DFT results

According to r2SCAN, CuZn$_{8}$ [I4/mmm, #139] has a reflectivity at 450 nm of 86 %, a reflectivity at 550 nm of 90 %, a reflectivity at 633 nm of 91 % and a reflectivity at 650 nm of 91 %.
At the r2SCAN+rVV10 level, Y$_{6}$Sn$_{2}$SbTe$_{3}$ [C2/m, #12] shows a reflectivity at 450 nm of 35 %, a reflectivity at 550 nm of 36 %, a reflectivity at 633 nm of 38 % and a reflectivity at 650 nm of 38 %.
According to r2SCAN, BaAu [Pm$\bar{3}$m, #221] has a reflectivity at 450 nm of 24 %, a reflectivity at 550 nm of 37 %, a reflectivity at 633 nm of 42 % and a reflectivity at 650 nm of 44 %.
At the r2SCAN level, CaZrIr$_{2}$ [P4/mmm, #123] shows a reflectivity at 450 nm of 39 %, a reflectivity at 550 nm of 48 %, a reflectivity at 633 nm of 57 % and a reflectivity at 650 nm of 58 %.
According to r2SCAN, Ca5Pd4 [C2/m] has a reflectivity at 450 nm of 42 %, a reflectivity at 550 nm of 49 %, a reflectivity at 633 nm of 56 % and a reflectivity at 650 nm of 58 %.
At the r2SCAN level, CaCdGe [P-62m] shows a reflectivity at 450 nm of 57 %, a reflectivity at 550 nm of 60 %, a reflectivity at 633 nm of 63 % and a reflectivity at 650 nm of 63 %.
According to r2SCAN, LaC [C2/m, #12] has a reflectivity at 450 nm of 42 %, a reflectivity at 550 nm of 44 %, a reflectivity at 633 nm of 44 % and a reflectivity at 650 nm of 46 %.
According to r2SCAN, Fe$_{2}$NiCu [P4mm, #99] has a reflectivity at 450 nm of 54 %, a reflectivity at 550 nm of 61 %, a reflectivity at 633 nm of 65 % and a reflectivity at 650 nm of 66 %.
At the r2SCAN level, FePd$_{6}$Au [P4/mmm, #123] shows a reflectivity at 450 nm of 64 %, a reflectivity at 550 nm of 69 %, a reflectivity at 633 nm of 70 % and a reflectivity at 650 nm of 70 %.
At the r2SCAN level, Mg2NiIn2 [I41/amd] shows a reflectivity at 450 nm of 67 %, a reflectivity at 550 nm of 67 %, a reflectivity at 633 nm of 68 % and a reflectivity at 650 nm of 68 %.
According to r2SCAN, Sr$_{3}$Au$_{3}$In$_{8}$ [Immm, #71] has a reflectivity at 450 nm of 66 %, a reflectivity at 550 nm of 62 %, a reflectivity at 633 nm of 61 % and a reflectivity at 650 nm of 62 %.
At the r2SCAN level, Sc$_{2}$MnPtC [P4/mmm, #123] shows a reflectivity at 450 nm of 39 %, a reflectivity at 550 nm of 40 %, a reflectivity at 633 nm of 45 % and a reflectivity at 650 nm of 47 %.